{"compound": "a-SiO2 (4.1 OH/nm²)", "system": "reaction O-H* + O-GaCl2* → (O)2GaCl* + HCl (later ligand exchange; following O-H* + GaCl3 → O-GaCl2* + HCl; the grafted Ga is bonded to one O and one OH of the surface), slab area 1.45 nm² per cell", "method": "rev-vdW-DF2//r2SCAN+rVV10", "remark": "r2SCAN+rVV10 missed its lab check on barriers; one patch of a glass that a learned potential made", "activation barrier [eV]": 1.35}